Simulation summary

Formula & System & Functional & Remark & Result \\
\hline
the reaction O2* → 2 O* on Ru(10-15) precovered with 0.6 cymene per nm² & 1.69 nm² cell, cymene: p-cymene & harmonic transition-state theory on r2SCAN+rVV10//rev-vdW-DF2 & the same calculation in rev-vdW-DF2 missed its lab check on clean surfaces' barriers; the search may have missed a lower arrangement of the layer; any barrier to entering the layer is left out & log10(reaction probability per collision from the gas) at 300 °C, site blocking by the layer ignored 0.0 \\
the reaction Rh(EtCp)(chd)* → Rh(cyclo[CH2CHCHCHCHCH])(EtCp)* + H* on Rh(111) precovered with 7.6 CO per nm² & 1.57 nm² cell, chd: 1,3-cyclohexadiene & harmonic transition-state theory on rev-vdW-DF2 & this method missed its lab check on clean surfaces' barriers; any barrier to entering the layer is left out; may be too fast, as any rise to the separated fragments isn't counted & log10(reaction probability per collision from the gas) at 300 °C, site blocking by the layer ignored 0.0 \\
reaction Ir(C2H4)2(Cp)* → Ir(C2H4)(Cp)* + C2H4* on Ir(211) precovered with 5.5 H per nm² & lateral cell area: 1.82 nm² & harmonic transition-state theory on rev-vdW-DF2 & this method missed its lab check on clean surfaces' barriers; may be too fast, as any rise to the separated fragments isn't counted & log10(reaction probability per collision from the gas) at 300 °C, site blocking by the layer ignored 0.0 \\
reaction MoO2(acac)2* → MoO2(CH3C(O)CC(CH3)O)(acac)* + H* on Mo(110) precovered with 14.3 Zn per nm² & 1.75 nm² cell, acac: acetylacetonate & harmonic transition-state theory on RPBE//rev-vdW-DF2 & may be too fast, as any rise to the separated fragments isn't counted & log10 of the reaction probability per incident gas molecule at 300 °C -26.5 \\